1. near-interface Ga vacancy, Al2O3 on (110) In0.5Ga0.5As, interface 2 (lower In0.5Ga0.5As (110) vs Al2O3), 9.1 Å into In0.5Ga0.5As, site with 4 As bonds: DFT-HSE06 (remark: one site in one model; one charge is only metastable; the defect moves or rebonds away from this site; this method missed its lab check) transition level above valence band of In0.5Ga0.5As (0/-1) 0.58 eV, transition level below conduction band of In0.5Ga0.5As (0/-1) -0.06 eV, transition level above valence band of amorphous Al2O3 (0/-1) 3.95 eV, transition level below conduction band of amorphous Al2O3 (0/-1) 1.49 eV
2. V_As near the interface of coherently strained In0.5Ga0.5As on InP(001), 9.6 Å from interface 2 on the In0.5Ga0.5As side, at a site with 2 Ga and 2 In nearest neighbours: DFT-r2SCAN (remark: one site in one model; one charge is only metastable; the same calculation in HSE06 missed its lab check) transition level above valence band of In0.5Ga0.5As (+3/+1) -0.50 eV, transition level above valence band of In0.5Ga0.5As (+1/0) 0.51 eV